PW6B95-D3(BJ)//ωB97X-D3(BJ) run on reactant complex of the gas-phase ligand exchange TaCp(CO)4 + AlCl3 → TaCl(CO)4 + AlCpCl2, multiplicity: singlet (remark: not checked against measurements) finished: enthalpy minus the summed enthalpies of the isolated reactants, all at 298 K = -76.9 kJ/mol
rev-vdW-DF2 run on low-cristobalite SiO₂(101) (single-silanol coverage: 4.9 nm⁻²), band of the bend of OH bonded to Si (mixed with the rock of CH3 bonded to N; the higher in wavenumber of 2 such; one mode per cell) at the reacting site after the step Hf-O-H* + SiH(NMe2)3 → Hf-O-SiH(NMe2)2* + HNMe2 (earlier: HfCl4 binds at O-H and loses Cl as HCl, then H2O replaces the grafted group's Cl with OH, releasing HCl (three times)), in-plane cell area of 1.6 nm² (remark: such values missed their lab check in r2SCAN+rVV10; the product may have lower forms) finished: harmonic vibrational wavenumber ν̃ = 1080 cm-1
HSE06-D3(BJ)//r²SCAN+rVV10 run on β-ZrF₄(100) with one extra ZrF₄ unit, ligand transfer F* + CCl4 → Cl* + CFCl3, which hands Cl to the added Zr atom (originally bonded to 6 F), surface area of 1.54 nm² per cell (remark: not checked against measurements) finished: E_ads of the reactant prior to reaction (more negative = stronger binding) = -0.39 eV, reaction energy from the separated reactants to the separated products = 0.17 eV, reaction energy to the adsorbed products, referenced to the separated reactants, excluding desorption = -0.21 eV, energy change on desorption of the gaseous product = 0.38 eV, energy of the separated products relative to the separated reactants, in the most stable surface configuration found = 0.02 eV
LDA run on NaCl-type MgO with 4 Be substituted for Mg per 16 formula units, (001) layer, ε_biaxial = +1%, one quasi-random configuration, SG P1, pseudocubic setting with a ≤ b (remark: the same calculation in r2SCAN+rVV10 missed its lab check; r2SCAN+rVV10 missed a lab check of how strain shifts anatase's soft mode) finished: soft-mode frequency (E ∥ c) = 392 cm-1, relative weight of the soft mode in the phonon part of the permittivity (E ∥ a) = 0.10, fraction of the b-axis ionic permittivity due to the soft mode = 0.09
rev-vdW-DF2 run on SiH₂(CH₃)₂(a) → SiH(CH₃)₂(a) + H(a) on the Ni(111) facet (remark: not checked against measurements) finished: Δ_rE for separately adsorbed species = -1.78 eV
PBE0-D3(BJ)/SMD//B3LYP-D4 run on aqueous Si-Si bond cleavage of SiH(OH)-Si by HF plus H₃O⁺, ten-atom silicon cage capped with H, edge site, as on the (100) face (cluster model), 3 further explicit waters, etchant at 1 mol/L, its parts already together, a second alternative to the lowest path found, direct path with no adduct (remark: this method missed its lab check) finished: ΔG‡(25 °C, largest rise from reactants or any earlier minimum) = 108.2 kJ/mol
r²SCAN on HSE06 geometries run on baddeleyite (O₂Zr), (Ti_Zr–C_O) defect complex, charge -1, spin 1/2, on the O site with 4 Zr at a mean 2.21 Å, about C1 symmetry, nucleus: O with 3 Zr at 2.12 to 2.21 Å and 1 Ti at 2.32 Å, 2.57 Å from the atom with the most spin (remark: this charge is never the stable one) finished: C_Q(¹⁷O) = -1.25 MHz, local spin population from Voronoi analysis = 0.060 electrons
RPBE//rev-vdW-DF2 run on the reaction HCHO* → CH2* + O* on Ru(0001) precovered with 1.9 (MeCp) per nm², 1.59 nm² cell (remark: any barrier to entering the layer is left out) finished: E_TS relative to the gas-phase reactant = 0.28 eV
PBEsol on HSE06 geometries run on w-AlN, (Y_Al–Y_Al) defect complex, charge -1, spin 1/2, about Cs symmetry, nucleus: N with 3 Al at 1.82 to 1.86 Å and 1 Y at 2.17 Å, 2.17 Å from the atom with the most spin, mean of 2 alike finished: ¹⁴N Fermi contact hyperfine constant = 16.0 MHz, ¹⁴N anisotropic hyperfine constant b (A∥ = a + 2b) = 0.70 MHz, ¹⁴N nuclear quadrupole coupling constant = -1.24 MHz, local spin population from Voronoi analysis = 0.030 electrons
HISS run on fluorine substituting for oxygen in amorphous In₂O₃, on the site of a host O formerly bound to In (2.05 Å), In (2.11 Å), In (2.20 Å) and In (2.23 Å) (remark: a learned potential made the glass; not checked against measurements; one site in one model) finished: Fermi level, counted upwards from the conduction band minimum, at which the ion takes two electrons and parts into a neutral O vacancy and a distant ion (charge +1) = 0.88 eV
rev-vdW-DF2 run on the reaction Hf(NH3)I* → HfI* + NH3* on Hf/N-terminated HfN(100) (remark: the saddle is mainly another motion than the bond's breaking) finished: Hf-N bond length in the transition state (breaking bond) = 2.40 Å, imaginary frequency of the transition state (magnitude, rigid slab) = 20 cm-1, net atomic Bader charges summed over the adsorbate in the transition state = 0.21 e, ZPE difference between transition state and initial state = -0.01 eV
transition-state theory on RPBE//r²SCAN+rVV10 run on bare α-Al2O3(0001), reaction SiH3* → SiH2* + H* (further dissociation; following SiH3(NiPr2) → SiH3* + NiPr2*; the grafted Si is bonded to one O of the surface), 1.37 nm² cell (remark: not checked against measurements) finished: log k (base 10, s⁻¹), 100 °C = 8.0, log k (base 10, s⁻¹), 200 °C = 8.9, log k (base 10, s⁻¹), 300 °C = 9.4, log k (base 10, s⁻¹), 400 °C = 9.8